DFT results

compound	space group	functional	result
RbBeScSe₃	P2₁/m, monoclinic	r²SCAN+rVV10	energy above hull 22 meV/atom; cohesive energy 4.39 eV/atom; density 4.05 g/cm³
VWCoIr	Pmmm	r2SCAN meta-GGA	computed band gap with spin-orbit coupling 0.00 eV
ScMg₃Cu₄	P4/mmm, tetragonal	r2SCAN meta-GGA	reflectance (450 nm) 55 %; reflectance (550 nm) 68 %; reflectance (633 nm) 72 %; reflectance (650 nm) 72 %
Mg₃Ag₅	Cmmm, orthorhombic	r2SCAN meta-GGA	computed band gap 0.00 eV
beta-CeS₂	-	r2SCAN meta-GGA	mean Bader charge (Ce) 1.88 e; mean Bader charge (S) -0.94 e
Pt₂AlCrO₈	Immm, orthorhombic	r2SCAN meta-GGA	shear modulus 110 GPa; Young's modulus 287 GPa; Poisson ratio 0.31; density 8.27 g/cm³; hydrostatic bulk modulus 249 GPa; universal anisotropy index 3.1
Fr2LiPuI6	Fm-3m	r²SCAN+U	site moments (Pu) 4.92 μB
MgAg₂Ge	P4/mmm, tetragonal	r2SCAN meta-GGA	volume 17.6 Å³ per atom